First-principles data

Al<sub>2</sub>O<sub>3</sub> on gallium-terminated (001) GaAs, Ga dangling bond (backed by two As and one O) (charge 0; spin moment 1 μB; 0.5 Å into the GaAs from the interface; nearest its centre are Ga at 0.0 Å, O at 1.9 Å and As at 2.5 Å) in a stack
functional: PBEsol on HSE06 geometries
remark: atoms' shifts narrowly missed their lab check; one small model of the interface
initial-state O 1s binding energy shift due to the defect, for a single atom 4.0 Å from the defect centre: 0.02 eV
initial-state Ga 2p binding energy shift due to the defect, for a single atom 4.0 Å from the defect centre: 0.01 eV